formula & symmetry & system & functional & remark & result \\
\hline
the aqueous oxidation of the Si-H bond of SiH-H on an edge of a ten-atom cage cut from silicon and capped with H, as on a (100) face (a cluster model of silicon) by H2O2 with HCl & - & 3 further explicit waters, etchant at 1 mol/L, its parts already together, one-step oxidation & LC-ωPBE-D3(BJ)/SMD//B3LYP-D4 & this method missed its lab check; the change with temperature is unreliable & lg(k/s⁻¹) per bond from Eyring theory at 80 °C and c(preassociated etchant) = 1 mol/L -12.4 \\
GaAs (F-43m) with Sc replacing 1.56% of the Ga atoms (3.4×10²⁰ cm⁻³) & - & regularly spaced neutral dopants, constrained to the pristine r2SCAN cell, no SO coupling & TASK on r²SCAN geometries & the same calculation in HSE06 missed its lab check & theoretical doping-induced band gap change between the host-like band edges 0.057 eV \\
HfO2 & Pca21 & La on Hf's site next to Ta on Hf's site, charge -3, spin 1/2, about C1 symmetry, nucleus: O with 1 Ta at 2.05 Å, 2 Hf at 2.07 Å and 1 La at 2.57 Å, 2.05 Å from the atom with the most spin & DD-PBE0 on HSE06 geometries & the electron may be partly the host's own; the sign means little, as η is near 1 & electric quadrupole interaction constant eQV_zz/h of O-17 -1.31 MHz \\
reaction SiH3Cl* → SiH2Cl* + H* on Si-terminated tetragonal MoSi2(112) precovered with 3.6 (Cp) per nm² & - & 1.65 nm² surface supercell & r²SCAN+rVV10//rev-vdW-DF2 & the same calculation in rev-vdW-DF2 missed its lab check on clean surfaces' barriers; the layer rearranges into a higher form than its reference, and a lower one may exist; the search may have missed a lower arrangement of the layer & forward activation barrier from the adsorbed reactant 0.81 eV; E$_{a}$,rev (from separately adsorbed products) 0.87 eV; E$_{TS}$ relative to the gas-phase reactant 0.49 eV \\
(101) surface of α-cristobalite SiO$_{2}$ with a single-silanol density of 4.9 nm⁻² & - & N atom (in CH5GaN; bonded to 2 H and Ga; accepting an H bond from O) of the adsorbed product of the step O-GaMe2* + NH3 → O-GaMe(NH2)* + CH4 (earlier: GaMe3 binds at O-H and loses Me as CH4), adsorbate coverage of 0.61 per nm² & r²SCAN ΔSCF on r²SCAN+rVV10 geometries & not checked against measurements; the product may have lower forms & N 1s BE shift from N with 3 bonded H neighbors in NH$_{3}$ vapor -1.06 eV; initial-state component of the N 1s binding energy shift with respect to N coordinated by 3 H atoms in gaseous NH$_{3}$ 1.01 eV; N 1s core-level shift minus its initial-state part, relative to N bonded to 3 H in gas-phase NH$_{3}$ -2.07 eV \\
sapphire (alumina) & - & silicon-for-aluminum substitution paired with a carbon-for-oxygen substitution, charge +1, spin 1, about C1 symmetry, nucleus: C with 1 Si at 1.83 Å and 3 Al at 2.00 to 2.18 Å, part of the defect and with the most spin & r²SCAN on HSE06 geometries & - & site spin magnetisation (Voronoi-cell integration) 1.432 electrons \\
vanadium nitride (VN) & P-6m2 & potassium-for-vanadium substitution & optB86b-vdW on r²SCAN geometries & not checked against measurements; a structure wasn't relaxed in its final electronic state & K impurity formation energy, referenced to bulk K and bulk V 9.64 eV \\
substrate-free (10-10) slab of 4 cation planes cut from hexagonal La$_{2}$O$_{3}$ (space group P-3m1) & - & orientation referred to a 3.9 Å × 3.9 Å × 6.1 Å cell, 2×1 periodic cell, after adsorption of 2 H$_{2}$O per 48 Å² on each face & r²SCAN+rVV10 & not checked against measurements; sensitive to the arrangement of H & effective coordination number in cation layer 1, counted from the surface with the higher vacuum level 5.9; effective coordination number in cation layer 2, counted from the surface with the higher vacuum level 6.1; effective coordination number in cation layer 3, counted from the surface with the higher vacuum level 6.1; effective coordination number in cation layer 4, counted from the surface with the higher vacuum level 5.8 \\
the reaction Ru(chd)(CO)3* → Ru(chd)(CO)2* + CO* on Ru(10-15) & - & chd: 1,3-cyclohexadiene & r²SCAN+rVV10//rev-vdW-DF2 & the same calculation in rev-vdW-DF2 missed its lab check; the barrier may be far too high, as the path may not begin at the reactant's lowest pose; it probably has a faster way to split & forward activation barrier from the adsorbed reactant 0.39 eV \\
MgZnO2 & Pmc21 & Sn on Zn's site, an ordered alloy, with the pure elements as reservoirs & HSE06 & not checked against measurements & formation energy with the Fermi level at midgap 0.41 eV; preferred defect charge q with the electron chemical potential at mid-gap 2 e; charge-state +2 formation energy (E$_{F}$ at the VB maximum) -3.45 eV; charge-state +1 formation energy (E$_{F}$ at the VB maximum) -0.59 eV; charge-state 0 formation energy (E$_{F}$ at the VB maximum) 2.48 eV \\
a-In-Zn-O (cation ratio In:Zn = 1:1) & - & O atom (bonded to 3 In; 3.14 Å from the defect) at an O vacancy (charge +2; the missing O was bonded to 2 In and 2 Zn; nearest metals In at 2.1 Å, In at 2.2 Å, Zn at 2.4 Å, Zn at 2.7 Å and Zn at 3.3 Å) & r2SCAN & not checked against measurements; a learned potential made the glass; without the cell's charged background, about 0.2 eV higher per unit of positive charge; with the core hole its sign may differ & initial-state contribution to the O 1s binding energy shift from the average over O atoms in the defect-free film -0.08 eV; initial-state chemical shift of the O 1s XPS binding energy from the same atom's defect-free value 0.38 eV \\
nickel (Ni) & Fm-3m & large 1-ML-high island on the (100)-oriented surface, reconstruction neglected, 2D equilibrium crystal shape at 0 K from ledges along [010] and [011] & PBEsol & the same calculation in r2SCAN+rVV10 missed its lab check & island aspect ratio (maximum width/minimum width) 1.35; proportion of the island's total edge length in steps running along [010] 6 %; proportion of the island's total edge length in steps running along [011] 94 % \\
β-Si3N4(0001) with 6.0 NH2 and 6.0 NH per nm² & - & band of the symmetric N-H stretch of NH2 bonded to Hf (3 modes per cell) at the reacting site before the step N-H* + N-Hf(NH2)3* → (N)2Hf(NH2)2* + NH3 (earlier: HfCl4 binds at N-H and loses Cl as HCl, then NH3 replaces the grafted group's Cl with NH2, releasing HCl (three times)), 1.5 nm² cell & r²SCAN+rVV10 & - & mean internuclear distance r of the bonds taking part in the stretch 1.014 Å; Cartesian spring constant between the bonded atoms along the internuclear axis 41.3 eV/Å² \\
unsupported 8-cation-layer (011) slab cleaved from ferroelectric o-Hf$_{0.5}$Zr$_{0.5}$O$_{2}$ (Pca21) & - & polar along c, Hf and Zr ordered in alternate layers, positive face with 3 adsorbed H$_{2}$O minus 1 H⁺, negative face with 3 adsorbed H$_{2}$O plus 1 H⁺, all per 37 Å² & r²SCAN on r²SCAN+rVV10 geometries & not checked against measurements; some molecules are loosely bound and turn easily; sensitive to the arrangement of H & electron potential energy in vacuum outside the positive polar surface minus that outside the negative one -0.65 eV \\
amorphous oxide with a metal composition of In:Ga:Zn = 10:1:1 & - & O atom (bonded to 2 In and 1 Zn; 1.54 Å from the defect) at interstitial H (charge -1; as a hydroxyl; nearest metals In at 2.6 Å, In at 2.6 Å, In at 2.7 Å, In at 2.8 Å and In at 3.1 Å) & r2SCAN & not checked against measurements; a learned potential made the glass; it may ionize in a larger cell; metals trap two of the electrons, and in HSE06 such forms are almost never as stable as charge +1; without the cell's charged background, about 0.2 eV higher per unit of positive charge; with the core hole its sign may differ & initial-state contribution to the O 1s binding energy shift from the average over O atoms in the defect-free film -0.09 eV; initial-state chemical shift of the O 1s XPS binding energy from the same atom's defect-free value 0.40 eV \\
tantalum cluster containing 4 atoms, supported on rhodium(111) & - & energetically preferred flat adsorption geometry & PBEsol & - & minimum Ta–Ta distance within the cluster 2.71 Å; nearest-neighbor distance to a surface Rh atom 2.32 Å; net Bader charge of the cluster 3.17 e; μ$_{spin}$(cluster), Hirshfeld 0.0 μ_B; metal–support adhesion energy of the whole cluster, with the free cluster held in its adsorbed shape (positive if bound) 22.80 eV \\
disilicon dinitride oxide (Si$_{2}$N$_{2}$O) & Cmc2$_{1}$ & oxygen-on-nitrogen antisite defect, total magnetic moment 1 μB for q = -2 and 0 μB for q = -3 & r2SCAN & one charge is never the lowest (negative U) & configuration-coordinate difference ΔQ between the q = -2 and q = -3 equilibrium geometries 4.92 amu^½ Å; largest atomic displacement between the -2 and -3 charge states 0.72 Å \\
reaction Ir(EtCp)(cod)* + O* → Ir(EtCp)* + cyclo[CH(O)CH2CH2CHCHCH2CH2CH]* on Ir(100) & - & cod: 1,5-cyclooctadiene & harmonic transition-state theory on RPBE//rev-vdW-DF2 & the path may rise further; only an estimate, as no saddle converged & log₁₀(k$_{1}$/s⁻¹), forward step, per site with θ = 1 for each adsorbed reactant, T = 200 °C 3.4; log₁₀(k$_{1}$/s⁻¹), forward step, per site with θ = 1 for each adsorbed reactant, T = 300 °C 4.9; log₁₀(k$_{1}$/s⁻¹), forward step, per site with θ = 1 for each adsorbed reactant, T = 400 °C 5.9; log₁₀(k_−1/s⁻¹), reverse step, per site with θ = 1 for each reacting adsorbate, T = 300 °C -12.3 \\
reaction ScCp3* → Sc(cyclo[CCHCHCHCH])Cp2* + H* on Al/Sc-terminated Al3Sc(111) precovered with 3.4 C2H5 per nm² & - & 2.03 nm² surface supercell & optB88-vdW//rev-vdW-DF2 & the same calculation in rev-vdW-DF2 missed its lab check on clean surfaces' barriers; the layer rearranges into a higher form than its reference, and a lower one may exist; the surface itself rearranges & forward activation barrier from the adsorbed reactant 1.02 eV \\
In atom at the Mo/Ta coincidence interface with Mo(110) ∥ bcc Ta(110) & - & solute coverage 1 atom per 0.63 nm², 9:8 coincidence cell, 19.5° rotation, Ta strained 1.1% and 1.1% & PBEsol & not checked against measurements; an idealized interface, with no sites tried inside the Ta; an atom of the conductor has entered the other material & segregation energy at the most stable site, relative to a substitutional site in bulk Mo (negative = favorable segregation) 0.02 eV \\
rutile titanium dioxide & - & palladium-for-titanium substitution, charge +2, spin 1, about Cs symmetry, nucleus: O with 3 Ti at 1.91 to 2.04 Å, 2.76 Å from the atom with the most spin, mean of 4 alike & HSE06 & a lower, rearranged state exists & ¹⁷O isotropic hyperfine coupling constant -1.51 MHz; anisotropic part b of the ¹⁷O hyperfine interaction (A∥ = a$_{iso}$ + 2b) -1.89 MHz; electric quadrupole interaction constant eQV_zz/h of O-17 1.46 MHz; η$_{Q}$ 0.81; site spin magnetisation (Voronoi-cell integration) 0.019 electrons; PAW-sphere s spin population of the atom 0.001 electrons \\
CuAu-ordered AlGaAs$_{2}$ & - & antimony-for-aluminum substitution, atomically ordered alloy & DD-RSH-CAM & a charge may not be stable & (0/-) charge transition level below the CBM 0.01 eV \\
amorphous-phase SnO$_{2}$ & - & one H2 molecule, at one cell's bottleneck, in a ring of 4 Sn and 4 O atoms, centred 1.63 Å from the nearest atom of the undisturbed glass, closest contact H to O 1.95 Å & r²SCAN on r²SCAN+rVV10 geometries & not checked against measurements; a learned potential made the glass; for the intact gas, which may also react with the glass; a lower path may be missing & energy barrier for permeation from the gas phase to the highest saddle point on the most favourable path through the glass 2.67 eV; E$_{TS}$ − E$_{min}$ for diffusion (TS: highest point of the easiest path through the glass, min: lowest-energy site) 2.06 eV \\
added fluorine atom in amorphous W$_{4}$N & - & averaged over cells, tunneling neglected & PBEsol + harmonic transition-state theory on rescaled r²SCAN geometries and vibrations & not checked against measurements; a most stable site has a host atom moved to another place, and a lower one may have been missed; an unconverged hop may be higher; the glass itself settled at a site, which makes this unsure; a cell of the glass isn't fully settled; the settled glass's own saddles weren't calculated, which makes the barrier unsure; for H in metallic glasses such barriers are mostly above the measured ones; a learned potential made the glass; may be off by several orders of magnitude & log10 of the diffusion coefficient in m²/s at 25 °C -48.5; log10 of the diffusion coefficient in m²/s at 100 °C -40.0; log10 of the diffusion coefficient in m²/s at 400 °C -25.1 \\
O vacancy near the polar 4H-SiC/SiO$_{2}$ interfaces (model 3) & - & 2.3 Å into amorphous SiO$_{2}$ from interface 2 (C face, (000-1), of 4H-SiC), site bonded to 2 Si & HSE06 & one site in one model; one charge is only metastable; this method missed its lab check; includes rebonding & vertical transition level for charge +1 to 0 above the VBM of 4H-SiC 2.75 eV; E(q = 0, geometry of q = +1) − E(q = 0, relaxed geometry) 3.46 eV; configuration-coordinate difference ΔQ between the +1 and 0 charge states 8.7 amu^½ Å \\
near-interfacial V_O defect with one Se atom added, a-Al$_{2}$O$_{3}$ on a-InGaZnO$_{4}$ & - & 0.2 Å from interface 1 on the amorphous InGaZnO$_{4}$ side & r2SCAN & one site in one model; a lower structure may be missing; the passivant doesn't stay bonded at the defect; includes a wider rearrangement of the stack; an unsure charge correction; its depth differs with its charge; not checked against measurements & selenium binding energy (positive when bound, relative to the free atom) for E$_{F}$ at the top of the valence band of amorphous InGaZnO$_{4}$ 5.04 eV \\
periodic bulk crystal of HfF$_{4}$ & C2/c & etch reaction HfF4(s) + 3 Hdmae(g) → HfF(dmae)3(g) + 3 HF(g) (dmae = 2-dimethylaminoethoxide) & HSE06-D3(BJ)//r²SCAN+rVV10 & only r2SCAN+rVV10 has a lab check's verdict & overall ΔE per removed atom 2.39 eV \\
an O vacancy with added H near the interface of Al2SiO5 on GaN(0001) & - & 0.8 Å into the amorphous Al2SiO5 from interface 1, the Ga face, (0001), of GaN against Al2SiO5 & HISS & one site in one model; shallow levels aren't counted; the passivant doesn't stay bonded at the defect & stable charge state at the VBM of GaN 3 e; q (E$_{F}$ at GaN CBM) 1 e \\
amorphous In-Ga-Zn oxide (In:Ga:Zn = 5:1:6) & - & Zn atom (bonded to 4 O at 1.96 to 2.05 Å), defect-free, quenched sample 7 & r²SCAN with semicore states & such values missed their lab check; a learned potential made the glass & ⁶⁷Zn quadrupole coupling constant (C_Q) 24.1 MHz \\
F adsorbed on clean Cu(100), coverage 3.9 nm⁻² & - & surface unit cell of 1.01 nm² & r²SCAN+rVV10 & - & Bader charge state (average net charge) of newly added F attached to 2 Cu -0.71 e; mean length of the F-Cu bonds formed by added F with Cu coordination number 2 1.940 Å \\
2H-WS2 (P63/mmc) with Fe on 4.17% of the W sites (7.7×10²⁰ cm⁻³) & - & bulk layered crystal, periodic array of neutral dopants, at the undoped r2SCAN+rVV10 lattice, site symmetry -6m2, no spin-orbit coupling & LAK on r²SCAN+rVV10 geometries & not checked against measurements; another form is close in energy, and other methods may prefer it; the valence band edge is ill-defined & theoretical band center of the lowest spin-majority impurity band in the band gap, measured from the valence band maximum 0.32 eV; theoretical bottom of the lowest-lying majority-spin impurity band within the bandgap, relative to the VBM 0.25 eV; theoretical top of the lowest impurity band in the majority-spin channel in the band gap, measured from the valence band maximum 0.40 eV; occupancy of the lowest majority-spin impurity band in the band gap 0.0 %; share on Fe of the lowest majority-spin impurity band in the gap 7 %; Fe neighbor projection of the lowest majority-spin in-gap impurity band 14 % \\
zinc-blende CdTe & F-43m & Cu on Cd's site, net spin 1 μB at charge 0 and 0 μB at charge -1 & HSE06 & from an extrapolated curve; such barriers missed their lab check, and real ones can be far lower & classical activation energy for hole capture at charge -1, from the CC diagram 0.05 eV; Marcus barrier height for hole trapping at the defect with charge -1 0.03 eV \\